## gaseous AsOF2, name: difluorooxoarsenic
ωB97M-V//ωB97X-D3(BJ) results
remark: not checked against measurements; spin-contaminated
vertical ionization energy: 12.07 eV

## NbC (niobium carbide) (space group Fm-3m, no. 225), interstitial Al atom
PBEsol on r²SCAN geometries results
remark: not checked against measurements; the ideal crystal is unstable in this method
dissolution energy of Al, referenced to bulk Al: 7.04 eV

## Mn at the (10-13)[1-210] symmetric tilt grain boundary in hcp Ru, substituting for Ru, 1.5 solute atoms per nm²
r²SCAN + Landauer transport results
remark: this method missed its lab check on pure metals' clean boundaries; the functionals differ widely on the added resistance; what a magnetic solute adds depends strongly on the functional; may not be converged
additional specific resistance due to the solute: 0.043 fΩ m²
area-specific resistance: 0.362 fΩ m²
average probability of electron reflection: 39.0 %
Landauer conductance per unit area: 1.076 ×10¹⁵ S/m²

## clean α-Al2O3(0001) surface, C atom (bonded to 3 H and C; one of 4 alike) of intact adsorbed SiH3(NiPr2), coverage 0.73 per nm²
HSE06 ΔSCF on r²SCAN+rVV10 geometries results
remark: its lab check passed, but had no case like this; at best metastable, as a reacted form is lower
carbon 1s ionisation energy referred to the adsorbate-free surface's vacuum level after calibration against a single measured line: 289.83 eV

## NiSi (nickel monosilicide) (space group Pnma, no. 62), S-on-Si substitution
RPBE results
remark: not checked against measurements
ΔE_f relative to the most stable S site (Ni-rich limit set by E_f = 0 for a native defect): 0.00 eV
ΔE_f relative to the most stable S site (Si-rich limit set by E_f = 0 for a native defect): 0.52 eV
E_f − E_f,min for S sites at mid-range chemical potentials: 0.00 eV

## the aqueous reaction HBr + Zn(OH)(OZn(OH)(H2O)2)(H2O)2 → ZnBr(OH)(H2O)2 + Zn(OH)2(H2O)2, undissociated molecules at 1 mol/L in pure water, no explicit solvent
PBE0-D3(BJ)/SMD//B3LYP-D4 results
remark: checked against only a few measurements
change in Gibbs energy on reaction at 25 °C: -64.2 kJ/mol

## gaseous Si5H12⁺, doublet, cation of: neopentasilane
ωB97X-D3(BJ) results
zero-point vibrational energy (ZPVE): 2.775 eV

## pristine rhodium (111) substrate, C atom (bonded to H and 2 C, and to Rh of the surface) of intact adsorbed hexafluoroacetylacetone (enol), coverage 1.01 per nm²
r²SCAN ΔSCF on r²SCAN+rVV10 geometries results
remark: not checked against measurements
core-level C 1s binding-energy shift (relative to C bonded to H and 2 C in gaseous Hhfac, after adding the adsorbate-free surface's work function): -2.30 eV
initial-state part of the C 1s shift (relative to C bonded to H and 2 C in gaseous Hhfac, after adding the adsorbate-free surface's work function): 0.72 eV
final-state (screening) part of the C 1s shift (relative to C bonded to H and 2 C in gaseous Hhfac, after adding the adsorbate-free surface's work function): -3.02 eV

## amorphous InGaZnO4 with a low mass density of 4.75 g cm⁻³, O atom (bonded to 1 In, 1 Ga and 1 Zn; 3.24 Å from the defect) at interstitial H (charge -1; as a hydroxyl; nearest metals Zn at 2.4 Å, In at 2.7 Å, In at 2.8 Å, Zn at 2.9 Å and In at 2.9 Å)
LAK on r²SCAN geometries results
remark: such values missed their lab check; a learned potential made the glass; metals trap two of the electrons, and in HSE06 such forms are almost never as stable as charge +1; includes a lasting rearrangement of the glass
electric quadrupole coupling constant C_Q of the O-17 nucleus: 3.47 MHz

## pristine InP(110), C atom (bonded to O and 2 C; one of 2 alike) of intact adsorbed acetylacetone (enol), coverage 0.68 per nm²
PBEsol ΔSCF on r²SCAN+rVV10 geometries results
remark: not checked against measurements; less sure, as electrons probably drifted into a level that the hole pulls down
C 1s core-level shift relative to C bonded to O and 2 C in gas-phase Hacac (heavy-atom neighbors at 1.25, 1.43 and 1.50 Å): -1.12 eV

## reaction iPr-amd* → CH3CH(CH3)NC(CH3)NC(CH3)CH3* + H* on Cu(111), iPr-amd: N,N'-diisopropylacetamidinate
rev-vdW-DF2 results
remark: this method missed its lab check
energy barrier for the surface reaction from the adsorbed initial state: 1.07 eV

## gaseous CoH(CO)4, name: tetracarbonylhydridocobalt
PBE0-D3(BJ)//ωB97X-D3(BJ) results
remark: not checked against measurements
vertical electron detachment energy of the rearranged anion: 2.43 eV

## zinc blende boron nitride, O-on-N substitution paired with a missing B atom, charge -2, atom: O with 3 B at 1.52 Å, part of the defect
HSE06 ΔSCF on r²SCAN geometries results
remark: such values missed their lab check
O 1s binding energy minus that of oxygen substituting for nitrogen in charge state +1: -2.91 eV

## amorphous indium gallium zinc oxide with an atomic ratio of In:Ga:Zn = 2:1:2, metal with a share of the trapped electrons at interstitial H (charge -1; with two electrons trapped on metals)
r²SCAN ΔSCF results
remark: not checked against measurements; a learned potential made the glass; some sites may ionize in a larger cell; most sites include a lasting rearrangement of the glass; most sites are probably less stable than at charge +1
Zn 2p binding energy shift scatter (1σ, 9 sites where the selected atom is Zn): 0.40 eV

## short-circuited VN(111)/AlN(0001)/VN(111) capacitor with a wurtzite film and N-terminated electrodes, 8 cation planes thick, rock-salt VN strained to fit the film, abrupt single-domain model
PBEsol with a finer k-mesh on r²SCAN+rVV10 geometries results
remark: the same calculation in HSE06 missed its lab check; the electrode is strained by up to 5.6%; an electrode reconstructed
Schottky barrier for electrons Φ_Bn (P away from the contact): 3.02 eV
electron barrier height for polarization directed toward the interface: 3.50 eV
Schottky barrier for holes Φ_Bp (P away from the contact): 1.22 eV
p-type Schottky barrier with polarisation pointing towards the interface: 0.74 eV

## hydrogen-covered Si0.5Ge0.5 (001) surface with 2×1 periodicity, apart from the reaction site, with in-plane lattice constrained to silicon (ε = −2.0%), reaction SiH2Cl2(g) → SiH2Cl* + Cl* (dissociative adsorption) at the two atoms of one dimer (bare Si and bare Si), 2.36 nm² cell
HSE06-D3(BJ)//r²SCAN+rVV10 results
remark: r2SCAN+rVV10 missed its lab check on barriers; one random arrangement of the alloy
activation barrier relative to the adsorbed state: 0.04 eV
ΔE_TS with reactants at infinite separation as reference: -0.50 eV
energy barrier of the reverse step: 2.06 eV
max(E_j − E_i) over all states i and later states j of the reaction path: 0.04 eV